First-principles data

| Formula | Space group | Case | Functional | Remark | Change in relaxed ideal work of fracture per Y atom (energy at the new surface minus that in the bulk, negative if embrittling) [eV] | Relaxed (W_sep − W_sep,pure)/W_sep,pure [%] |
|---|---|---|---|---|---|---|
| copper | Fm-3m, no. 225 | cleavage along a (111) plane doped with Y at Cu sites, 4.52 Y atoms/nm² (1 per 4 primitive surface cells), charge-neutral supercell, cleaved between atomic layers 2.06 Å apart | RPBE on rescaled r2SCAN geometries | the same calculation in r2SCAN missed its lab check | -1.40 | -43.0 |